- MoCr7 (R-3m): GGA-PBEsol shear modulus G 126 GPa, tensile modulus 329 GPa
- RbBi3O4I2 (Amm2): r²SCAN E_form -1.30 eV atom⁻¹
- tungsten aluminum bismuth phosphide WAl31Bi16P16 (C2): r2SCANh mass per unit volume 4.96 g/cm³, energy relative to competing phases 134 meV/atom
- rubidium titanium oxide Rb2Ti4O9 (C2/m): r2SCAN+U bulk modulus B 75 GPa
- ScCrTeO6 (P-31c): r2SCAN+U mass per unit volume 5.28 g/cm³, energy relative to competing phases 21 meV/atom
- bismuth molybdenum oxide BiMoO4 (Pnna), neutral Bi-site vacancy (VBi): r²SCAN change in net spin moment caused by a single vacancy -1.71 μ_B
- lutetium bismuth scandium oxide LuBi12Sc11O48 (C2): r2SCANh E_form -2.13 eV atom⁻¹
- TlAg16Al7B8O32 (I-4): HSE calculated SOC-corrected band gap 1.68 eV, mass per unit volume 6.33 g/cm³, energy relative to competing phases 82 meV/atom